DFT results

Calculations on the Na<sub>i</sub> defect in monoclinic SrBiO<sub>3</sub> with r2SCAN (remark: may include the filling of a band) yield a binding energy of one added Na atom of -0.32 eV and a voltage for one added Na atom of -0.32 V.

Calculations on the Na<sub>i</sub> defect in ordered Hf<sub>0.5</sub>Zr<sub>2.5</sub>C<sub>2</sub> in C2/m with r2SCAN yield a binding energy of one added Na atom of -4.91 eV, a voltage for one added Na atom of -4.91 V, a volume that one added Na atom takes up of 13.9 Å³ and a change of the cell's net moment with one Na atom added of 0.00 μB.